Within B2GP-PLYP-D3(BJ)//ωB97X-D3(BJ), the gas-phase dissociative electron attachment e⁻ + IrCp(C2H4)(CO) → IrCp(CO)⁻ + C2H4 (remark: not checked against measurements) is found to have a thermochemical onset at 0 K of 1.07 eV. Within ωB97M-V//ωB97X-D3(BJ), the gas-phase ion-pair formation e⁻ + SiMe(CF3) → Si(CF3)⁺ (rearranged) + CH3⁻ + e⁻ (remark: not checked against measurements) is found to have a thermochemical onset at 0 K of 9.68 eV. Within CCSD(T)//ωB97X-D3(BJ), gas-phase negative ion formation via e⁻ + CH$_{2}$Br$_{2}$ → CHBr$_{2}$ + H⁻ (remark: not checked against measurements) is found to have a thermochemical onset at 0 K of 3.40 eV. Within PBE0-D3(BJ)//ωB97X-D3(BJ), the gas-phase dissociative ionization e⁻ + Sn(SiH3)3 → Sn(SiH3)2 + SiH3⁺ + 2 e⁻ (remark: not checked against measurements) is found to have a thermochemical onset at 0 K of 10.23 eV. Within B2GP-PLYP-D3(BJ)//ωB97X-D3(BJ), the gas-phase dissociative ionization e⁻ + SiEtF3 → SiEtF2 + F⁺ + 2 e⁻ (remark: not checked against measurements) is found to have a thermochemical onset at 0 K of 24.34 eV. Within CCSD(T)//ωB97X-D3(BJ), the reaction ZrCl$_{3}$I(g) + e⁻ → ZrCl$_{2}$I⁻(g) + Cl(g) (remark: not checked against measurements; a ground state's spin is unsure) is found to have a thermochemical onset at 0 K of 3.36 eV. Within PBE0-D3(BJ)//ωB97X-D3(BJ), the gas-phase dissociative ionization e⁻ + Mo(C4H6) → Mo⁺ + 1,3-C4H6 + 2 e⁻ (ligand: butadiene) (remark: not checked against measurements; a ground state's spin is unsure) is found to have a thermochemical onset at 0 K of 8.37 eV. Within r²SCAN-D4//ωB97X-D3(BJ), the gas-phase dissociative ionization e⁻ + InBr3(thf) → InBr2(thf)⁺ + Br + 2 e⁻ (thf: tetrahydrofuran) (remark: not checked against measurements) is found to have a thermochemical onset at 0 K of 10.07 eV. the gas-phase dissociative ionization e⁻ + SiMe(SiH3) → Si(SiH3)⁺ + CH3 + 2 e⁻ was studied in CCSD(T)//ωB97X-D3(BJ) (remark: not checked against measurements), where its thermochemical onset at 0 K equals 10.67 eV. Within r²SCAN-D4//ωB97X-D3(BJ), the gas-phase dissociative ionization e⁻ + BH2(OH2) → BH2 + H2O⁺ + 2 e⁻ (remark: not checked against measurements; the neutral has a lower form) is found to have a thermochemical onset at 0 K of 13.02 eV. electron-attachment-induced NCO loss from gas-phase Hf(NCO)$_{4}$ giving Hf(NCO)$_{3}$⁻ was studied in r²SCAN-D4//ωB97X-D3(BJ) (remark: not checked against measurements), where its thermochemical onset at 0 K equals 4.25 eV. dissociative electron attachment to gas-phase IrCl2(NH2) yielding Cl⁻ and IrCl(NH2) was studied in r²SCAN-D4//ωB97X-D3(BJ) (remark: not checked against measurements; includes a large, rough spin-orbit shift; a ground state's spin is unsure), where its thermochemical onset at 0 K equals -0.29 eV. dissociative ionization of gas-phase InH$_{3}$(NH$_{3}$) by electron impact to give InH$_{2}$(NH$_{3}$)⁺ + H + 2e⁻ was studied in PBE0-D3(BJ)//ωB97X-D3(BJ) (remark: not checked against measurements), where its thermochemical onset at 0 K equals 8.66 eV. the gas-phase dissociative electron attachment e⁻ + CrO2Br2 → CrOBr2⁻ + O was studied in CCSD(T)//ωB97X-D3(BJ) (remark: not checked against measurements; a large triples correction), where its thermochemical onset at 0 K equals 1.65 eV. Within B2GP-PLYP-D3(BJ)//ωB97X-D3(BJ), the gas-phase dissociative ionization e⁻ + Ni(PMe3) → Ni + PMe3⁺ + 2 e⁻ (remark: not checked against measurements; the double hybrid and the other functionals disagree; a ground state's spin is unsure) is found to have a thermochemical onset at 0 K of 10.03 eV. Within r²SCAN-D4//ωB97X-D3(BJ), the gas-phase dissociative electron attachment e⁻ + SnCl3 → SnCl2 + Cl⁻ (remark: not checked against measurements) is found to have a thermochemical onset at 0 K of -1.56 eV. Within r²SCAN-D4//ωB97X-D3(BJ), the gas-phase dissociative electron attachment e⁻ + SiCl2(NMe2) → SiCl(NMe2)⁻ + Cl (remark: not checked against measurements) is found to have a thermochemical onset at 0 K of 2.58 eV. the gas-phase dissociative ionization e⁻ + AsH2(OEt) → AsH(OEt) + H⁺ + 2 e⁻ was studied in ωB97M-V//ωB97X-D3(BJ) (remark: not checked against measurements), where its thermochemical onset at 0 K equals 16.41 eV. the gas-phase dissociative electron attachment e⁻ + AlMe(OH2) → Al(OH2)⁻ (rearranged) + CH3 was studied in B2GP-PLYP-D3(BJ)//ωB97X-D3(BJ) (remark: not checked against measurements), where its thermochemical onset at 0 K equals 0.17 eV. Within ωB97M-V//ωB97X-D3(BJ), ion-pair dissociation of gaseous In(OAc) into In⁺ and OAc⁻ by electron impact (remark: not checked against measurements) is found to have a thermochemical onset at 0 K of 6.95 eV. the gas-phase dissociative electron attachment e⁻ + CrCl4 → CrCl3 + Cl⁻ was studied in CCSD(T)//ωB97X-D3(BJ) (remark: not checked against measurements; some of this molecule's thresholds have a large triples correction), where its thermochemical onset at 0 K equals -0.95 eV. Within r²SCAN-D4//ωB97X-D3(BJ), the gas-phase dissociative ionization e⁻ + Hf(NHMe)(OMe)3 → Hf(OMe)3 + NHMe⁺ (rearranged) + 2 e⁻ (remark: not checked against measurements) is found to have a thermochemical onset at 0 K of 10.11 eV. Within B2GP-PLYP-D3(BJ)//ωB97X-D3(BJ), gas-phase negative ion formation via e⁻ + YCl$_{2}$Br → YCl$_{2}$ + Br⁻ (remark: not checked against measurements) is found to have a thermochemical onset at 0 K of 1.38 eV. Within r²SCAN-D4//ωB97X-D3(BJ), the reaction Ta(SiH$_{3}$)Cl$_{4}$(g) + e⁻ → Ta(SiH$_{3}$)Cl$_{3}$⁻(g) + Cl(g) (remark: not checked against measurements) is found to have a thermochemical onset at 0 K of 1.99 eV.